Computed values

At the r2SCAN+rVV10 level, ScIrBi (I4mm, tetragonal) shows a net magnetic moment of 0.01 μB/atom.